First-principles data

| Formula | Symmetry | System | Theory | Remark | Result |
|---|---|---|---|---|---|
| a free-standing (110) film of 4 cation layers cut from rutile (P42/mnm) TiO2 | - | 2×1 cell, with 1 × (O replaced by 2 Cl) on each face per 38 Å² cell | one-shot HSE06 on r²SCAN+rVV10 orbitals and geometries | not checked against measurements; one-shot gaps come out too wide in this compound; the k-mesh can miss a band edge | electron affinity (from the bulk band edge, mean of both faces) 5.00 eV |
| zinc blende ZnTe | - | P_Te–V_Te pair, charge +1, Cs symmetry, local vibrational mode: the 2nd highest of 4 | DFT (r2SCAN) | - | share of the mode's kinetic energy (on the defect's P) 0.81; share of the mode's kinetic energy (on a Zn 2.32 Å from the defect's P, the higher in share of 2 such) 0.09; share of the mode's kinetic energy (on a Zn 2.32 Å from the defect's P, the lower in share of 2 such) 0.09; angle of the motion from a ⟨110⟩ direction (for the defect's P) 0 degrees |
| hydroxylated monoclinic ZrO₂(1̄11) surface (4.5 bridging OH/nm²) | - | surface O atom (bonded to 3 Zr, and to Si of the adsorbate; 0.8 Å below the adsorbate-free surface's top heavy atom) beside intact adsorbed SiH3(NiPr2), θ = 0.75 nm⁻² | HSE06 ΔSCF on r²SCAN+rVV10 geometries | its lab check passed, but had no case like this; a bond of the surface opens | core-level O 1s binding energy (from the vacuum level of the adsorbate-free surface, calibrated to one measured line) 534.96 eV; core-level O 1s binding-energy shift (relative to the substrate's own line) 0.33 eV |
| Co | P6₃/mmc | brittle cleavage along a (0001) sheet of Bi solutes occupying Co lattice sites, Bi coverage 4.78 atoms nm⁻² or 1 per 4 primitive 1×1 cells, no net cell charge, cleavage through a 1.98 Å interlayer gap | DFT-PBEsol | - | largest atomic magnetic moment (at a rigid opening of 2.2 Å) 1.79 μB; largest atomic magnetic moment (rigidly separated, far apart) 1.79 μB |
| the gas-phase abstraction Al(CH3)3 + Br → Al(CH2)(CH3)2 + HBr | - | - | collision-limit rate theory on PBE0-D3(BJ)//ωB97X-D3(BJ) | no saddle was found, and the real rate may be far lower; the pair may be trapped as a complex | log10 of an upper bound on the rate constant in cm³ molecule⁻¹ s⁻¹ (100 °C, high-pressure limit) -13.5; log10 of an upper bound on the rate constant in cm³ molecule⁻¹ s⁻¹ (200 °C, high-pressure limit) -12.2; log10 of an upper bound on the rate constant in cm³ molecule⁻¹ s⁻¹ (300 °C, high-pressure limit) -11.3; log10 of an upper bound on the rate constant in cm³ molecule⁻¹ s⁻¹ (400 °C, high-pressure limit) -10.7 |
| SiO2 on Si(001) (model 2) | - | Si dangling bond (backed by three Si, a centre of the Pb family) near the interface, 1.1 Å into the Si from interface 1, total charge 0, reaction: Si• + H2 → Si-H + H | DFT (r2SCAN) | one path at one site in one model; the same calculation in HSE06 missed its lab check | reaction energy from separated reactants to separated products 1.31 eV |
| amorphous InGaZnO_x (In/Ga/Zn molar ratio 1/1/2) | - | O atom (neighbours Zn at 1.96 Å (which has 4 O), Zn at 1.99 Å (3 O), Zn at 2.05 Å (4 O), In at 2.08 Å (6 O); 2.52 Å from the defect) at an O vacancy with one H 2.1 Å away (charge -1; as H on metal; the missing O was bonded to 2 Ga and 1 Zn; the metals nearest to the vacant site are Ga at 1.4 Å, Ga at 1.4 Å, Zn at 2.1 Å, In at 3.1 Å and Zn at 3.1 Å) | LAK on r²SCAN geometries | such values missed their lab check; a learned potential made the glass; metals trap two of the electrons, and in HSE06 such forms are almost never as stable as charge +1 | quadrupole coupling C_Q of ¹⁷O -3.17 MHz; field-gradient asymmetry η 0.20 |
| gas-phase silylation Ti(CH3)2Cp2 + SiH4 → Ti(SiH3)(CH3)2Cp + CpH | - | - | transition-state theory with Eckart tunneling on r²SCAN-D4//ωB97X-D3(BJ) | not checked against measurements; part of the path wasn't followed, so the barrier may be higher | log10 of the rate constant in cm³ molecule⁻¹ s⁻¹ (100 °C, high-pressure limit) -43.8; log10 of the rate constant in cm³ molecule⁻¹ s⁻¹ (200 °C, high-pressure limit) -37.7; log10 of the rate constant in cm³ molecule⁻¹ s⁻¹ (300 °C, high-pressure limit) -33.7; log10 of the rate constant in cm³ molecule⁻¹ s⁻¹ (400 °C, high-pressure limit) -30.8 |
| monoclinic HfO₂ | - | N_O–Ta_Hf pair, charge 0, on the O site with 4 Hf at 2.14 to 2.25 Å, atom: Ta with 1 N at 1.97 Å and 6 O at 1.98 to 2.23 Å, part of the defect | DFT (r2SCAN) | - | Bader charge of Ta (ground state) 2.85 e |
| surface reaction CH₂C(CH₂)NH* → CH₂C(CH₂)N* + H* over η2-CuAl(001) (Al/Cu termination, b < c < a setting) | - | - | optB88-vdW//rev-vdW-DF2 | the same calculation in rev-vdW-DF2 missed its lab check | activation barrier from the adsorbed reactant 1.69 eV |
| the reaction Si3H8* → SiH3SiH2* + SiH3* on Si-terminated tetragonal WSi2(112) precovered with 4.8 CH3 per nm² | - | 1.24 nm² cell | harmonic transition-state theory on optB88-vdW//rev-vdW-DF2 | the same calculation in rev-vdW-DF2 missed its lab check on clean surfaces' barriers; the barrier may be too high, as the path starts above the reactants' lowest state; the layer rearranges into a higher form than its reference, and a lower one may exist; DFT didn't follow the whole path | log10 of the forward rate constant in s⁻¹ (200 °C) -6.7; log10 of the forward rate constant in s⁻¹ (300 °C) -3.5; log10 of the forward rate constant in s⁻¹ (400 °C) -1.2; log10 of the reaction probability per collision from the gas (300 °C, if the layer doesn't block it) -16.3 |
| amorphous Al2O3 with 7.2 OH per nm² | - | Cl atom (bonded to Mo; accepting 2 H bonds from O; one of 4 alike) of intact adsorbed MoCl5, coverage 0.90 per nm² | r²SCAN ΔSCF on r²SCAN+rVV10 geometries | its lab check passed, but had no case like this; one small patch, and a learned potential made the glass; the surface is metastable, as it has a lower form | core-level Cl 2p3/2 binding energy (from the vacuum level of the adsorbate-free surface, calibrated to one measured line) 203.77 eV |
| HfC | Fm-3m | Nb migration by the vacancy mechanism, on Hf's site, paired with a vacancy of Hf | DFT (r2SCAN) | not checked against measurements | solute-vacancy binding energy (positive if they attract) 0.27 eV |
| dried amorphous SiO2, with strained, exposed Si and 1.4 free OH per nm² | - | C atom (bonded to H and 2 C; C-C 1.37 to 1.44 Å) of intact adsorbed MgCp2, coverage 0.69 per nm² | PBEsol ΔSCF on r²SCAN+rVV10 geometries | its lab check passed, but had no case like this; one small patch, and a learned potential made the glass; the surface is metastable, as it has a lower form; partly dissociated, with a bond stretched by over 18%; at best metastable, as a reacted form is lower | core-level C 1s binding energy (from the vacuum level of the adsorbate-free surface, calibrated to one measured line) 291.29 eV |
| amorphous gallium zinc oxide with an atomic Ga:Zn ratio of 1:1 | - | Zn atom (bonded to 5 O at 1.95 to 2.33 Å), pristine, quenched model 6 | DFT (r2SCAN) | such values missed their lab check; a learned potential made the glass | quadrupole coupling C_Q of ⁶⁷Zn 16.3 MHz; field-gradient asymmetry η 0.31 |
| bare Ag(111) substrate | - | ordered monolayer of the phosphonic acid C11H25O3P (R-PO(OH)2 → RPO3H* + ½ H2, R = undecyl) | optB88-vdW on rev-vdW-DF2 geometries | not checked against measurements; a small difference, which magnifies errors | reaction energy per added molecule (on going from 3.47 to 3.97 per nm², negative if favourable) -3.0 eV; reaction energy per added molecule (on going from 3.97 to 4.63 per nm², negative if favourable) -2.2 eV |
| amorphous hydrogenated silicon with 10 at.% hydrogen content (simulated as H₁₂Si₁₀₈) | - | reaction Si-Si + H2S → Si-SH + H-Si of one molecule with one Si-Si bond, at one 2.35 Å bond selected for its low-energy transition state, attacked Si coordinated to 4 Si, leaving Si to 4 Si at 99°, 104° and 119° to that bond | rev-vdW-DF2 on r²SCAN+rVV10 geometries | not checked against measurements; a learned potential made the glass; some cells of the glass have a lower form | energy of the molecule beside the bond before it reacts (relative to the free gas and the empty glass) -0.40 eV |
| Si(100)-(2×1), with one H on each dimer atom | - | reaction Si-H* + Ta(OEt)5 → Si-Ta(OEt)4* + EtOH (ligand exchange on a hydrogen-ended surface), 1.18 nm² cell | r²SCAN+rVV10 | its k-points omit Γ, so the gap may be too wide | calculated gap of the thin slab with its surface states (before the step) 1.69 eV; calculated gap of the thin slab with its surface states (after the step, with any gaseous product gone) 1.70 eV |
| silicon-rich amorphous SiN:H containing 13 at.% hydrogen (modeled as Si₅₂N₅₆H₁₆) | - | reaction Si-Si + HCl → Si-Cl + H-Si of one molecule with one Si-Si bond, at the TS, representative 2.44 Å Si–Si bond, attacked Si with 3 N + 1 Si neighbours, leaving Si with 3 N + 1 Si neighbours at 90°, 114°, 119° to the bond | r²SCAN+rVV10 | the glass is a bond-switching model | imaginary wavenumber with the rest of the glass held still 452 cm-1; distance from the attacked Si to the leaving Si 2.67 Å; distance from the attacked Si to the molecule's Cl 2.86 Å; distance from the molecule's Cl to the transferred H 1.32 Å; distance from the leaving Si to the transferred H 2.19 Å |
| aqueous cleavage of the Si-O bond of Si(OSi(OH)3)(OH)2-OSi(OH)3 (a cluster model of SiO2) by water (helped by H3PO4) | - | plus 3 explicit H2O, etchant conc. 1 M, proceeding associatively on a path other than the lowest found | LC-ωPBE-D3(BJ)/SMD//B3LYP-D4 | this method missed its lab check | Gibbs energy barrier at 25 °C (largest rise from the reactants or any minimum reached first) 77.8 kJ/mol |
| interstitially incorporated Al in amorphous Ta₂N | - | optimized from starting points in the largest free-volume pockets, avg. over sites | PBEsol on r²SCAN geometries | the same calculation in r2SCAN missed its lab check; a learned potential made the glass; a lower path may be missing; other atoms move most in some hops; the glass settled further at some sites; an estimate, as the glass settled further at some sites; single hops understate the barrier to diffusion | solution energy at the easiest hop's saddle (against bulk Al) 2.06 eV |
| amorphous indium gallium oxide with an atomic In:Ga ratio of 1:2 | - | Ga atom (neighbours O at 1.79, 1.82 and 1.91 Å; nearest metal Ga at 2.91 Å; 1.79 Å from the defect) with the most spin in its sphere at an O vacancy (charge +1; the missing O was bonded to 3 Ga; nearest metals Ga at 1.6 Å, Ga at 1.8 Å, Ga at 2.1 Å, In at 3.1 Å and Ga at 3.6 Å) | DFT (r2SCAN) | not checked against measurements; a learned potential made the glass; it may ionize in a larger cell; this method's Ga and In couplings were 30 to 70% too small in two measured radicals; the isotropic part lacks core polarization; this form is never the stable one in HSE06 | isotropic ⁶⁹Ga hyperfine coupling 799 MHz; principal ⁶⁹Ga hyperfine value (smallest in size) 757 MHz; principal ⁶⁹Ga hyperfine value (middle in size) 759 MHz; principal ⁶⁹Ga hyperfine value (largest in size) 881 MHz |
| adsorbate-free W(110) | - | band of the C-C stretch of CH bonded to two C and Ru (the lower in wavenumber of 2 such; one mode per cell) at the reacting site after the step RuCp2 → Ru(C5H5)* + C5H5*, 1.1 nm² surface cell | rev-vdW-DF2 | not checked against measurements; the product may have lower forms | infrared intensity (per cell, field normal to the surface) 1.9 km/mol |
| one H atom on free-standing graphene with a divacancy rebuilt as three pentagons and three heptagons | - | - | r²SCAN+rVV10 | bonds of the sheet break open | zero-point correction to the barrier to pass through the sheet from where it lands -0.06 eV |